With PBEsol + dilute-defect thermodynamics, we obtain for an Al-site vacancy in CuAl2 (copper dialuminide) (I4/mcm) (remark: the same calculation in r2SCAN missed its lab check on diffusion in compounds) an apparent activation energy of defect formation at 300 °C in the perfectly stoichiometric compound of 1.35 eV, an effective formation energy at 300 °C with 0.2 at.% excess Al of 1.58 eV and an effective formation energy at 300 °C with 0.2 at.% excess Cu of 1.12 eV.
Calculations on a freestanding (111)-oriented HfO2 thin film 3 cation layers thick, cut from the ferroelectric orthorhombic Pca2_1 phase (polar axis along c, in-plane lattice parameters relaxed, areas refer to the as-cut cell, clean surfaces) with HSE06 on r2SCAN+rVV10 geometries (remark: this method missed its lab check; the k-mesh can miss a band edge) yield an ionisation potential from the bulk valence band maximum at the positively polarised face of 7.35 eV and an ionization energy from the bulk VBM at the negative polar surface of 8.82 eV.
With r2SCAN meta-GGA, we obtain for an In atom (neighbours O at 2.03, 2.10, 2.12, 2.17 and 2.24 Å; nearest metal Ga at 2.96 Å; 4.79 Å from the defect) at an O vacancy (charge +1; the missing O was bonded to 1 In, 1 Ga and 2 Zn; nearest metals Ga at 1.8 Å, Zn at 2.1 Å, Zn at 2.1 Å, In at 2.7 Å and In at 3.2 Å) in InGaZnO4 in the amorphous state (remark: a learned potential made the glass; this form is never the stable one in HSE06) a s-orbital spin population in the atom's PAW sphere of 0.002 electrons, a np↑ − np↓ within the atomic PAW sphere of 0.001 electrons and a net spin of d character in the atom's projector augmented-wave sphere of 0.000 electrons.
With r2SCAN+rVV10//rev-vdW-DF2, we obtain for C2H2* → CHC* + H* on the Mo/N-terminated β-Mo2N(001) surface (remark: not checked against measurements) a surface reaction energy ΔE, each adsorbate in its own cell of -0.10 eV.
Calculations on the decomposition of surface-bound H2 to 2 surface-bound hydrogen atoms on Mo(110) already carrying 6.2 Br per nm² (periodic surface cell of 1.12 square nanometres) with harmonic transition-state theory on RPBE//rev-vdW-DF2 yield a decadic logarithm of the forward rate coefficient in s⁻¹ at 200 °C of 12.7, a decadic logarithm of the forward rate coefficient in s⁻¹ at 300 °C of 12.7, a decadic logarithm of the forward rate coefficient in s⁻¹ at 400 °C of 12.7, a log₁₀(k_−1/s⁻¹), reverse step, per site with θ = 1 for each reacting adsorbate, T = 300 °C of 5.8 and a base-10 logarithm of the reaction probability per incident gas molecule at 300 °C, if not blocked by the layer of -1.5.
Calculations on the etch step (*Si)(*SiH)2SiH + HF(g) + NH3(g) → (*Si)(*SiH)2SiF + H2(g) + NH3(g) (HF replacing H, with NH3 as the proton's relay) on Si(110), with one H on each top Si atom (1.25 nm² cell) with r2SCAN+rVV10 yield a ZPE(TS) − ZPE(adsorbed reactant) of -0.02 eV, a zero-point energy correction to the TS energy with respect to the isolated reactants of 0.12 eV, a change in zero-point energy on co-adsorption of the two molecules before they react of 0.15 eV and a zero-point correction ΔE_ZPE to the energy of reaction from isolated reactants to isolated products of -0.12 eV.
Calculations on CH3C(C)NCHC adsorbed on Ni(111) with RPBE//rev-vdW-DF2 (remark: the same calculation in rev-vdW-DF2 missed its lab check) yield a formation energy w.r.t. CH4(g) + NH3(g) + H2(g) of 7.58 eV.
Calculations on the reaction Si-N + HCl → Si-Cl + H-N of one molecule with one Si-N bond in amorphous Si3N4 (at one 1.65 Å bond picked for a low transition state, with the attacked Si bonded to 4 N, and the leaving N to 3 Si at angles of 118° and 132° to the bond, before the molecule comes) with r2SCAN+rVV10 (remark: a learned potential made the glass) yield a Bader charge on the attacked Si atom of 3.07 e and an atoms-in-molecules (AIM) net charge of the leaving nitrogen of -2.32 e.
With transition-state theory on r2SCAN+rVV10, we obtain for the reaction O-H* + MoCp2H2 → O-MoH2(C5H5)* + CpH (MoCp2H2 = bis(cyclopentadienyl)dihydridomolybdenum) on amorphous WO3, OH coverage 4.1 nm⁻² (native WOx model) (lateral cell area 1.46 nm², under 10 Pa of gas) (remark: not checked against measurements; one patch of a glass that a learned potential made) an Arrhenius desorption energy E_des of the gaseous product, T = 250 °C of 1.19 eV, a log10 of the frequency factor for desorption of the gaseous product in s⁻¹ at 250 °C of 19.0 and a lg(k_des/s⁻¹) for gaseous product desorption, T = 250 °C of 7.5.
Calculations on polar orthorhombic ZrO2 (space group Pca2_1) with 6.25% of the cations replaced by In and 6.25% by Ta (no applied stress, one quasirandom Zr28In2Ta2O64 supercell, single-domain homogeneous reversal, Pbcm-mediated, O crossing from one side of the cation planes to the other) with r2SCAN meta-GGA (remark: the same calculation in r2SCAN+rVV10 missed its lab check; real films switch at far lower fields) yield an intrinsic coercive field for forward switching, from the steepest slope of the energy path of 14.7 MV/cm and an intrinsic switching field from the maximum slope of the energy path, backward of 14.4 MV/cm.
With r2SCAN meta-GGA, we obtain for an O atom (bonded to 4 In; 2.78 Å from the defect) at interstitial H (charge -1; as a hydroxyl; nearest metals In at 2.6 Å, In at 2.8 Å, In at 2.8 Å, In at 2.9 Å and Ga at 3.0 Å) in amorphous oxide of In and Ga in the atomic ratio 3:1 (remark: not checked against measurements; a learned potential made the glass; the structure isn't a minimum in HSE06; it may ionize in a larger cell; metals trap two of the electrons, and in HSE06 such forms are almost never as stable as charge +1; includes a lasting rearrangement of the glass; without the cell's charged background, about 0.2 eV higher per unit of positive charge; with the core hole its sign may differ) an O 1s XPS binding energy shift (initial-state approximation) referenced to the mean of all O sites in the defect-free film of -0.09 eV and an initial-state ΔBE(O 1s) vs. the same atom without the defect of -0.26 eV.
With r2SCAN meta-GGA, we obtain for Si3Ge (P-4m2) with a substitutional Al concentration of 1.9×10²⁰/cm³ (1.56% of Ge lattice sites) (non-SOC calculation, ordered alloy host at its undoped r2SCAN lattice constants, periodic neutral impurity array) (remark: the same calculation in HSE06 missed its lab check) a hole optical mass from rigid-band filling of the pure host to the same carrier concentration of 0.315 m₀ and an unscreened intraband plasma energy ħω_p of the dopant-free host with the Fermi level rigidly shifted to the same hole density of 0.908 eV.
With HSE06 on r2SCAN+rVV10 geometries, we obtain for (Be, Si) co-doped layered hexagonal AlN with 12.5% Be and 12.5% Si on the cation sites, layers held flat (fully relaxed, single Al36Be6Si6N48 SQS) (remark: not checked against measurements) an energy difference from the wurtzite phase, E − E_wurtzite of 266.4 meV per formula unit.
With PBE0-D3(BJ)//ωB97X-D3(BJ), we obtain for electron-impact ion-pair formation from gas-phase NiBr(NH2) giving Ni(NH2)⁺ and Br⁻ (remark: not checked against measurements) a thermochemical threshold at 0 K of 7.97 eV.
Calculations on a complex of a H interstitial defect and an In-site vacancy in zinc-blende indium monophosphide (F-43m) (ground-state structure at each charge state q) with DD-r2SCAN yield a (−1/−2) CTL above the VBM of 0.69 eV, a ∂(ε(-1/-2) − E_VBM)/∂P of -29 meV/GPa and a d[EC − ε(-1/-2)]/dP of 117 meV/GPa.
With binary-encounter-Bethe (BEB) theory on Hartree-Fock orbitals with an ωB97M-V threshold, we obtain for gaseous GaMe2(NCO) (name: (isocyanato)dimethylgallium) (remark: not checked against measurements) a maximum of the total ionization cross section σ_ion(E) for electron collisions of 12.5 Å² and an energy of the electron-impact ionisation cross-section maximum of 83 eV.